DFT results

At the WC level, hexagonal LaCdSi (space group P63/mmc) shows a density of states within about 0.2 eV of the Fermi level of 0.832 states/eV per atom.
At the SCAN level, monoclinic Ta2SiGe3 (space group Cm) (fixed Mo2SiGe3 cell) shows a density of states within about 0.2 eV of the Fermi level of 0.250 states/eV per atom.
According to DFT-HSE06, Ca2AlSi (space group Amm2) has a density of states within about 0.2 eV of the Fermi level of 0.235 states/eV per atom and a mean Fermi velocity of 5.564 10⁵ m/s.
According to LDA (VWN), TiNbGe2Si2 (space group C2) has a density of states within about 0.2 eV of the Fermi level of 0.306 states/eV per atom.
According to v2-sregTM, orthorhombic NiSbO2 (space group C2221) (under uniaxial strain of +3% in the [100] direction) has a density of states within about 0.2 eV of the Fermi level of 0.123 states/eV per atom, a spin polarisation near the Fermi level of -62.16 % and a largest spin moment on one atom of 0.986 μB.
At the OFR2 level, TiSnS3Se (space group Pm) (at 2 GPa) shows a density of states within about 0.2 eV of the Fermi level of 0.231 states/eV per atom.
According to vdW-DF-C09, MnAu5 (space group Cmmm) (on the lattice of MnPd5) has a density of states within about 0.2 eV of the Fermi level of 0.385 states/eV per atom, a spin polarisation near the Fermi level of -25.42 % and a largest spin moment on one atom of 3.780 μB.
According to rev-vdW-DF2, orthorhombic ZrTa2TiB4 (space group Pmm2) has a density of states within about 0.2 eV of the Fermi level of 0.378 states/eV per atom.
At the r2SCAN+rVV10 level, In4GeS3 (space group I4/mmm) shows a density of states within about 0.2 eV of the Fermi level of 0.250 states/eV per atom.
According to DFT-HSE06, trigonal CV2 (space group P-3m1) (under uniaxial strain of +1.2% in the [11-20] direction) (remark: doubtful: the cells may differ in a second way, such as a distortion that only some of them made, so their differences needn't come from the stated change) has a density of states within about 0.2 eV of the Fermi level of 0.319 states/eV per atom, a mean Fermi velocity of 4.815 10⁵ m/s, an energy relative to the unstrained cell of -2.774 meV/atom and a uniaxial stress, positive in tension of -3.313 GPa.
At the DFT-PBEsol level, tetragonal W2Pt (space group I4/mcm) shows a density of states within about 0.2 eV of the Fermi level of 0.643 states/eV per atom, a shear modulus (Hill average) of 83.10 GPa, a Young's modulus (Hill average) of 228.4 GPa, an elastic constant C11 of 430.0 GPa, an elastic constant C12 of 297.2 GPa and an elastic constant C13 of 167.7 GPa.
At the AM05+SOC level, tetragonal TiV3 (space group P4/mmm) (fixed TiNb3 cell) shows a density of states within about 0.2 eV of the Fermi level of 2.315 states/eV per atom, a largest spin moment on one atom of 0.787 μB and a largest orbital moment on one atom, in size of 0.016 μB.